{"compound": "tetragonal CaTaNO2", "space_group": "I4/mcm", "method": "GGA-PBEsol", "volume [Å³/atom]": 12.1}